First-principles data

When the Si-terminated fluorite CoSi2(111) / 4 atomic planes of hcp Ti(0001) / Si-terminated fluorite CoSi2(111) junction (lowest layer named first, shared in-plane supercell holding 7:12:7 surface cells, peak strain 1.5%, angle between close-packed rows across the lower interface 11°, across the upper 11°, metal on both sides oriented alike) is calculated with r²SCAN (remark: an idealized interface; a layer is distorted or partly rebuilt), the interlayer spacing (between the Ti and the upper CoSi2) is 1.81 Å, the shortest Ti-Si distance (between the Ti and the upper CoSi2) is 2.46 Å and the shortest Ti-Co distance (between the Ti and the upper CoSi2) is 2.61 Å.